First-principles data

Crystal  Theory  Remark  Result
a-Si₀.₈₄Mg₀.₁₆O₀.₇₅N₀.₇₂  r2SCAN+rVV10  a learned potential made the glass; this method failed its lab check; its conductivities tend to be low  diffuson thermal conductivity (Allen-Feldman) at room temperature 1.17 W/m-K; Dth at room temperature 0.570 mm²/s
amorphous Zr56Ti33Si11  DFT-r2SCAN  a learned potential made the glass  300 K resistivity by the Kubo-Greenwood (KG) method 172 μΩ·cm
a-Ag₁₅Te₂₅Se₆₀ (at.%)  r2SCAN+rVV10  a learned potential made the glass  harmonic vibrational heat capacity per unit mass at 500 K 0.258 J/g·K; harmonic vibrational heat capacity per unit mass at 600 K 0.259 J/g·K
amorphous Sb40S32Se28  r2SCAN+rVV10  a learned potential made the glass; this method failed its lab check; its conductivities tend to be low  diffuson thermal conductivity (Allen-Feldman) at room temperature 0.181 W/m-K; Dth at room temperature 0.134 mm²/s